DFT results

crystal	space group	system	functional	remark	result	measured
Nd5 Te6	C2/m, monoclinic	-	r²SCAN	-	shear modulus of elasticity 27 GPa; Young's modulus 68 GPa	-
cubic BaTiO3	Pm-3m	-	r²SCAN	-	shear modulus of elasticity 119 GPa; Young's modulus 293 GPa	Young's modulus = 120 GPa (cubic, ceramic, above Tc); BaTiO3 (tetragonal, P4mm): shear modulus = 67 GPa (polycrystal, 293 K)
C1 N3 Zr4	R-3m, rhombohedral	interstitial S (S_i)	r²SCAN	-	net cell magnetic moment change ΔM for one added S atom 0.00 μ_B	-
Li4SiS4	Cmcm	-	r2SCAN+rVV10	-	total magnetic moment per atom 0.00 μB/atom	-
spinel ZnFeCrO4	Imma, orthorhombic	(110) facet	HSE06, as a correction to r2SCAN+rVV10	-	HSE06 ionization potential 6.02 eV; HSE06 electron affinity of the most stable surface 3.42 eV	-
BaP2	P21/c	(10-2) surface	r²SCAN	-	E_surf 0.61 J m⁻²	-
ScTaN2	P63/mmc	interstitial Zn	r²SCAN	with one N atom pushed out of its site	voltage for inserting one zinc atom -4.96 V; excess volume of the cell with one added Zn atom over the pristine cell 22.2 Å^3	-
Cl3 F1 Ge2	P-1, triclinic	-	r2SCAN+rVV10	-	total magnetic moment per atom 0.00 μB/atom	-
La2Te2S	Pnma	(100) surface	r2SCAN+rVV10	-	E_vac − E_VBM 5.35 eV	-
Ca4Ga2N	I41/amd	-	r²SCAN	-	formation energy from the elements -0.69 eV per atom	-
Pt3 Ta1	P21/m, monoclinic	-	r²SCAN	-	total magnetic moment per atom 0.00 μB/atom	-
As1 Ba1 Cd1 F1	P4/nmm, tetragonal	-	HSE06	or more	HSE06 hole effective mass along the heaviest direction 50 m_0	-
PbBi2S4	Pnma	-	r2SCAN+rVV10	-	shear modulus of elasticity 22 GPa; Young's modulus 55 GPa	-
Hf5 Ni1 Sn3	P63/mcm, hexagonal	element: Ni, hole: whole	r2SCAN, with a whole hole	-	position of the first maximum in the first derivative of the full-core-hole Ni K-edge XAS spectrum 8340.4 eV; full-core-hole first-peak position in Ni 1s XAS 8341.4 eV; X-ray absorption cross section at the first maximum of the nickel K edge in the full-core-hole approximation 0.0147 Mb; photon energy of the most intense Ni 1s NEXAFS resonance with a full core hole 8360.8 eV	-
Ag1 P2	P21/c, monoclinic	-	evGW0 from r2SCAN	-	E_g^dir (evGW₀) 1.32 eV	-
Ca4HfN4	P-1	neutral N vacancy	r²SCAN	unsure	M_tot(with vacancy) − M_tot(pristine) 0.00 μ_B	-
Ag4 S5 Te1	I4/m, tetragonal	(001) facet	RPBE	-	O adsorption energy (RPBE) 1.509 eV; RPBE adsorption energy of OOH 4.04 eV; RPBE-calculated ΔE_ads(O) − ΔE_ads(OOH) -2.53 eV	-
anti-Ruddlesden–Popper Ca4As2O	I4/mmm, tetragonal	-	HSE06	-	calculated minimum direct band gap 2.20 eV; calculated band gap with SOC 1.84 eV	-
Si1 Ti2	I4/mcm, tetragonal	single zinc impurity atom	r²SCAN	-	dilute heat of solution of Zn -0.10 eV; enthalpy of solution of Zn at saturation 0.44 eV; Zn solute misfit volume ΔV 2.5 Å^3	-
Ba1 O1 S1 Zn1	Cmcm, orthorhombic	-	r²SCAN	no self-trapped carrier was found	E_ST(h⁺) 0.00 eV	-
Mn1 Ni7 O48 Ta16	C2/m, monoclinic	-	r2SCAN+U	-	largest atom-resolved magnetic moment 4.17 μ_B; magnetisation μ_0M 0.04 T; FM stabilisation energy against the most favourable competing order -4 meV per magnetic atom	-
Cu1 In1 Mg2 S4	I-42m, tetragonal	-	r²SCAN	-	shear modulus of elasticity 23 GPa; Young's modulus 62 GPa	-
Ca5 Pt2	C2/c, monoclinic	neutral Pt monovacancy (V_Pt)	r²SCAN	-	M_tot(with vacancy) − M_tot(pristine) 0.00 μ_B	-
In1 Mg2 N4 Sb1	Pmn21, orthorhombic	-	a calculation of effective masses (r2SCAN on HSE06's structure, without spin-orbit coupling)	-	electron density-of-states effective mass 0.18 m_0; density of states effective mass of holes m_dh 2.03 m_0; average effective mass of holes 1.48 m_0; minimum energy separation to the next conduction band for states near the CBM 2.18 eV; effective electron mass m_n* in the direction of lowest mass 0.17 m_0; maximum directional electron effective mass 0.20 m_0	-